Calculated properties

Crystal & Symmetry & Theory & Computed excess of the least direct gap over the band gap, by the optimally tuned hybrid [eV] \\
\hline
RhTeI & C2/m, No. 12 & an optimally tuned hybrid (PBE-based, with a spin-orbit correction) & 0.31 \\